First-principles data

| Compound | Space group | System | Method | Remark | Result |
|---|---|---|---|---|---|
| SiF3CH3* dissociation to SiF2CH3* + F* at the (111) surface of iridium | - | - | r2SCAN+rVV10//rev-vdW-DF2 | not checked against measurements | reaction energy for separately adsorbed reactants and products 0.59 eV |
| F⁻-induced scission of the Si-Cl bond of the halogen-etched Si model cluster Si(SiH3)3-Cl in water | - | associative pathway, 6 additional explicit waters, etchant concentration 1 mol/L | LC-ωPBE-D3(BJ)/SMD//B3LYP-D4 | this method missed its lab check; no saddle was found, so a constrained structure stands in for it | relative Gibbs energy of TS1 (Si-F formation, 25 °C, separated reactants taken as zero) 26.0 kJ/mol; ΔG(isolated reactants → transition state 2) for cleavage of the Si–Cl bond at 25 °C 34.8 kJ/mol |
| gas-phase dissociative ionization e⁻ + Si(OMe)3(OtBu) → Si(OMe)3⁺ + OtBu + 2 e⁻ | - | - | PBE0-D3(BJ)//ωB97X-D3(BJ) | not checked against measurements | 0 K thermochemical limit for the reaction 11.31 eV |
| amorphous oxide of In and Ga in the atomic ratio 1:5 | - | Ga atom (neighbours O at 1.83 and 1.85 Å; H at 1.58 Å; nearest metal In at 3.11 Å; 1.58 Å from the defect) at an O vacancy holding one H (charge 0; as H on metal; the missing O was bonded to 3 Ga; nearest metals Ga at 1.8 Å, Ga at 2.1 Å, Ga at 2.3 Å, Ga at 3.2 Å and Ga at 3.3 Å) | LAK on r2SCAN geometries | a learned potential made the glass; it may ionize in a larger cell; this form is never the stable one in HSE06 | s contribution to the local spin moment in the PAW sphere 0.039 electrons; p spin population ρ_p inside the atom's PAW sphere 0.068 electrons; atomic d spin population ρ_d within the PAW radius 0.011 electrons |
| bulk crystalline ZnF2 | P42/mnm | etch reaction ZnF2(s) + TMEDA(g) → ZnF2(TMEDA)(g) (TMEDA = tetramethylethylenediamine) | HSE06-D3(BJ)//r2SCAN+rVV10 | only r2SCAN+rVV10 has a lab check's verdict | overall reaction energy, normalized per atom removed 0.81 eV |
| amorphous In-Ga-Zn oxide (In:Ga:Zn = 5:1:6) | - | Zn atom (bonded to 4 O; 2.41 Å from the defect) at an O vacancy (charge +2; the missing O was bonded to 1 In, 1 Ga and 1 Zn; nearest metals Zn at 2.4 Å, Ga at 2.7 Å, In at 2.8 Å, Zn at 3.2 Å and Zn at 3.3 Å) | LAK on r2SCAN geometries | such values missed their lab check; a learned potential made the glass | C_Q (e²qQ/h) of ⁶⁷Zn -24.3 MHz |
| cubic BN | - | Y substituting for B (YB), with 1 × 10²⁰ cm⁻³ of charge-neutral defects | HSE06 (partly with r2SCAN force constants) + T-matrix and Boltzmann transport | the same calculation in r2SCAN missed its lab check; from a small supercell, whose images affect the defect strongly | phonon thermal conductivity k_ph at room temperature for a Casimir length of 20 nm 55.2 W/mK; phonon thermal conductivity k_ph at room temperature for a Casimir length of 100 nm 128 W/mK; phonon thermal conductivity k_ph at room temperature for a Casimir length of 1000 nm 204 W/mK |
| Ru(0001) (clean surface) | - | reaction HfCp(NMe2)3 → C11H22HfN3* + H* (by C-H scission; HfCp(NMe2)3 = (cyclopentadienyl)tris(dimethylamido)hafnium) at a full inhibitor layer of methanesulfonic acid (bound by MeSO3H → CH3SO3* + ½ H2; 5.7 per nm²), 1.57 nm² periodic slab, gas held at 10 Pa | transition-state theory on optB88-vdW//r2SCAN+rVV10 | not checked against measurements; a higher saddle may lie on the way; a product has no bond to the surface, and might desorb; an inhibitor lifts off the surface, over an unknown barrier; assumes that the H is carried off; includes a rearrangement of the surface; the inhibitors move aside, over an unknown barrier; with estimated vibrations | log10 of the site-normalized net reaction rate in s⁻¹ at 150 °C, with competing channels neglected -7.3; log10 of the site-normalized net reaction rate in s⁻¹ at 250 °C, with competing channels neglected -7.2; log10 of the site-normalized net reaction rate in s⁻¹ at 350 °C, with competing channels neglected -7.1 |